{"formula": "Nb2Co6B", "sg": "Fm-3m", "xc": "r²SCAN", "ΔE_f [eV/atom]": -0.10}
{"formula": "Y2Ga8Al", "sg": "P4/mmm", "xc": "r²SCAN", "ΔE_f [eV/atom]": -0.35}
{"formula": "Gd2NiCuIn", "sg": "Amm2", "xc": "r²SCAN", "ΔE_f [eV/atom]": -0.44}
{"formula": "AcNpTiO6", "sg": "P312", "xc": "r²SCAN", "ΔE_f [eV/atom]": -3.45}
{"formula": "K2SrSn4", "sg": "C2/c", "xc": "r²SCAN", "ΔE_f [eV/atom]": -0.42}
{"formula": "BaSrGa2Si2", "sg": "P63/mmc", "xc": "r²SCAN", "ΔE_f [eV/atom]": -0.56}
{"formula": "Ti6RhGe2", "sg": "P-62m", "xc": "r²SCAN", "ΔE_f [eV/atom]": -0.60}
{"formula": "Li4PdHgSn2", "sg": "P-4m2", "xc": "r²SCAN", "ΔE_f [eV/atom]": -0.49}
{"formula": "LaEuAl3O7", "sg": "P21", "xc": "r²SCAN", "ΔE_f [eV/atom]": -3.42}
{"formula": "YRhNpO6", "sg": "P-31c", "xc": "r²SCAN", "ΔE_f [eV/atom]": -2.73}
{"formula": "Cu3Ru4O12", "sg": "Im-3", "xc": "r2SCAN+U", "ΔE_f [eV/atom]": -1.09}
{"formula": "Eu2(HPO3)3", "sg": "P-1", "xc": "r²SCAN", "ΔE_f [eV/atom]": -2.27}
{"formula": "CeCu2In", "sg": "Fm-3m", "xc": "r²SCAN", "ΔE_f [eV/atom]": -0.29}
{"formula": "hexagonal Mn3Ge", "sg": "P63/mmc", "xc": "r²SCAN", "ΔE_f [eV/atom]": -0.12}
{"formula": "BaF2 (barium fluoride)", "sg": "P63/mmc", "xc": "r²SCAN", "ΔE_f [eV/atom]": -4.09, "measured": "BaF2 (Fm-3m): formation enthalpy = -1207.1 kJ/mol (298 K)"}
{"formula": "DyYO2(CN2)", "sg": "P3m1", "xc": "r²SCAN", "ΔE_f [eV/atom]": -2.42}
{"formula": "Li3Ag3CuF8", "sg": "C2/m", "xc": "r²SCAN", "ΔE_f [eV/atom]": -2.06}
{"formula": "Gd2SiAt2", "sg": "P-3m1", "xc": "r2SCAN+rVV10", "ΔE_f [eV/atom]": -1.14}
{"formula": "TlSbSeS", "sg": "P-1", "xc": "r2SCAN+rVV10", "ΔE_f [eV/atom]": -0.39}
{"formula": "NaHfO(AsO4)", "sg": "C2/c", "xc": "r²SCAN", "ΔE_f [eV/atom]": -2.47}
{"formula": "Sr2NiZn4Ga3", "sg": "P-4m2", "xc": "r²SCAN", "ΔE_f [eV/atom]": -0.32}
{"formula": "Ba4GaSb", "sg": "Pnma", "xc": "r²SCAN", "ΔE_f [eV/atom]": -0.73}
{"formula": "RhPd3B2", "sg": "Pm", "xc": "r²SCAN", "ΔE_f [eV/atom]": -0.31}
{"formula": "Li2AgCuS2", "sg": "Ibam", "xc": "r²SCAN", "ΔE_f [eV/atom]": -0.82}
{"formula": "Cu7Si", "sg": "Fm-3m", "xc": "r²SCAN", "ΔE_f [eV/atom]": -0.04}
{"formula": "BaF3", "sg": "P21/m", "xc": "r²SCAN", "ΔE_f [eV/atom]": -3.14}
{"formula": "Pd3CrS4", "sg": "P-43m", "xc": "r²SCAN", "ΔE_f [eV/atom]": -0.40}
{"formula": "W4B3", "sg": "C2/m", "xc": "r²SCAN", "ΔE_f [eV/atom]": -0.23}
{"formula": "ScFeSi2", "sg": "Cmce", "xc": "r²SCAN", "ΔE_f [eV/atom]": -0.57}
{"formula": "AlNb4Te4", "sg": "Pbam", "xc": "r2SCAN+rVV10", "ΔE_f [eV/atom]": -0.54}
{"formula": "Ba3MgNp2O9", "sg": "C2", "xc": "r2SCAN+U", "ΔE_f [eV/atom]": -3.26}
{"formula": "HfGa2", "sg": "Imma", "xc": "r²SCAN", "ΔE_f [eV/atom]": -0.49}